NiAl (space group Pm-3m), Cu-O pair (Cu on Ni's site and O off-centre on a vacant Ni site), CsCl type structure, 108-site supercell, 3.30 Å apart, on lattice sites 4.05 Å apart, sharing 2 host neighbours, O beside 4 Al and 1 Ni by r2SCAN -> minimum O-Al distance 1.96 angstrom, displacement of O from the ideal lattice site 1.17 angstrom